When trigonal ordered WS0.75Se1.25 (P3m1, no. 156) ((0001) in-plane biaxial strain of -1%) is calculated with revTPSS, the directionally averaged hole effective mass (harmonic mean) is 0.921 m0. We ran PBEsol on trigonal ordered Cd0.5Hg0.5Te (P3m1, no. 156) (uniaxial [11-20] strain of -1%) and found that its mean atomic volume is 34 A^3/atom. When hexagonal Ga1 In2 O6 Sc1 (P-6m2, no. 187) is calculated with GW (G0W0@PBE), the calculated VBM–CBM gap is 2.9 eV. When rhombohedral Al1 Cu1 (R-3m, no. 166) (uniaxial [0001] strain of +0.5%) is calculated with AM05, the mean density of states in a window of roughly ±0.2 eV centred on EF is 0.333 states/eV per atom and the average band velocity magnitude at EF is 9.247 10⁵ m/s. We ran PBEsol on rhombohedral Pb6 Se7 Zn1 (R-3m, no. 166) (uniaxial [0001] strain of +1.2%) and found that its mean atomic volume is 27 A^3/atom. We ran PBEsol+D3(BJ) on trigonal F3 Li1 Na2 (P-3m1, no. 164) ((0001) in-plane biaxial strain of -2%) and found that its mean atomic volume is 10 A^3/atom. We ran LDA on Sc2AlN3 (I-4m2) and found that its electron effective mass is 0.63 m0. When tetragonal Al2 La1 O6 Ti1 (I-42m, no. 121) (in the LaYAl2O6 lattice) is calculated with PBE, the total magnetic moment per atom is 0.1 μ_B/atom. When tetragonal Pb1 S1 Te1 Zn1 (P4/mmm, no. 123) is calculated with PBEsol, the calculated VBM–CBM gap is 0.0 eV. When trigonal ordered Sr0.5Ca0.5Sb2O6 (P-31m, no. 162) is calculated with r²SCAN, the directionally averaged hole effective mass (harmonic mean) is 3.422 m0. When cubic Pt4 Sr1 Zr1 (F-43m, no. 216) is calculated with rSCAN, the mean density of states in a window of roughly ±0.2 eV centred on EF is 0.418 states/eV per atom. We ran LDA on trigonal Mn2 Te3 Zn1 (P-3m1, no. 164) (uniaxial [0001] strain of -0.5%) and found that its mean atomic volume is 21 A^3/atom. We ran PBE on tetragonal ordered PbHf0.5Ti0.5O3 (P4/mmm, no. 123) and found that its directionally averaged hole effective mass (harmonic mean) is 0.464 m0. We ran r²SCAN on Zr2MoRu3Si3 (Amm2) (-1% uniaxial strain along [100]) and found that its a is 3.684 Å, its cell parameter along the b axis is 11.03 Å, its c is 6.720 Å, its crystal density is 8.103 g/cc, its mean NN distance is 2.528 Å and its shortest Si nearest-neighbour distance is 2.384 Å. When Sr2GaVO6 (Fm-3m) is calculated with PET-OMat-S+D3(BJ) (machine-learned potential), the lowest q = 0 optical phonon frequency ν_opt (minus sign if imaginary) is -59.54 cm-1. When Na2Li3F5 (I4/mmm) is calculated with LDA (VWN), the electron effective mass is 0.80 m0. We ran PBE on monoclinic ordered Mg0.5Cd0.5PbO2 (Pm, no. 6) (remark: doubtful) and found that its directionally averaged hole effective mass (harmonic mean) is 2.781 m0. We ran HSE06 on TiSn2S3Se3 (P3m1) (-0.75% biaxial strain in the (0001) plane) and found that its calculated minimum direct energy gap is 1.027 eV. We ran r²SCAN on In2VPO8 (Amm2) (+2.4% biaxial strain in the (001) plane) and found that its longest In–X distance (X = first-shell neighbor) is 2.313 Å and its lattice strain Δd/d0 of the (001) planes is -2.101 %. When orthorhombic Hf1 Pd1 Ti1 (Pnma, no. 62) (pressure: 10 GPa) is calculated with PBE, the mean atomic volume is 17 A^3/atom. We ran PBEsol on monoclinic ordered Ga0.5Al0.5As (Cm, no. 8) (+1.6% biaxial (100) strain at constant perpendicular cell length) (remark: doubtful) and found that its E_strain is 6.211 meV atom⁻¹. We ran PBE+U on monoclinic Fe3 Mg1 O8 Si2 (C2/m, no. 12) and found that its formation energy per atom is -2.5 eV atom⁻¹. When triclinic Se7 Te2 (P1, no. 1) (pressure: 0.5 GPa) is calculated with PBEsol, the longest Se–X distance (X = first-shell neighbor) is 2.657 Å and the relative change in volume ΔV/V0 is -1.753 %. We ran rev-vdW-DF2 on monoclinic Mo1 Sn1 Te6 Ti1 (Cm, no. 8) (+1% biaxial (001) strain at constant perpendicular cell length) and found that its mean NN distance is 2.784 Å, its shortest Sn nearest-neighbour distance is 2.961 Å and its longest Sn–X distance (X = first-shell neighbor) is 3.055 Å.